Calculated properties

| Compound | Space group | System | Method | Remark | Result |
|---|---|---|---|---|---|
| W (wolfram) | #229 | random substitution of tungsten by palladium, concentration of 3.0 per 100 host sites | r2SCAN on PBEsol geometries | - | approximate relative contribution of tungsten to the PDOS at EF 95 %; approximate relative contribution of palladium to the PDOS at EF 5 % |
| Al₃Sc (scandium trialuminide) | #221 | random substitution of scandium by argon, defect-to-lattice-site ratio 5.8:100, corresponding to 23% of the scandium positions | r2SCAN on PBEsol geometries | many defects may have changed form on relaxing | approximate relative contribution of scandium to the PDOS at EF 61 %; approximate relative contribution of aluminum to the PDOS at EF 36 %; approximate relative contribution of argon to the PDOS at EF 2 % |
| CuAl₂ (copper dialuminide) | #140 | random substitution of aluminum by magnesium, defect-to-lattice-site ratio 6.2:100, corresponding to 9% of the aluminum positions | r2SCAN on PBEsol geometries | - | approximate relative contribution of copper to the PDOS at EF 55 %; approximate relative contribution of aluminum to the PDOS at EF 42 %; approximate relative contribution of magnesium to the PDOS at EF 3 % |